Calculated properties

When an O atom (bonded to 2 In and 1 Zn; 2.84 Å from the defect) at an O vacancy holding two H (charge +2; as one H on metal and a hydroxyl; the missing O was bonded to 1 In, 1 Ga and 1 Zn; nearest metals Zn at 1.9 Å, In at 2.1 Å, Ga at 2.7 Å, Zn at 3.4 Å and Zn at 3.4 Å) in amorphous InGaZnO<sub>4</sub> with a low mass density of 5.53 g cm⁻³ is calculated with r2SCAN meta-GGA (remark: such values missed their lab check; a learned potential made the glass; the sign means little, as η is near 1), the ¹⁷O QCC (C_Q) is 3.49 MHz and the electric field gradient asymmetry parameter is 0.94.